crystal & space group & system & method & integrated p spin density inside the atomic PAW sphere [electrons] \\
\hline
monoclinic ZrO2 & P21/c & Os on Zr's site, charge +1, spin 3/2, about C1 symmetry, nucleus: O with 1 Os at 2.03 Å and 3 Zr at 2.19 to 2.35 Å, 2.03 Å from the atom with the most spin & hybrid DFT (HSE06) & 0.056 \\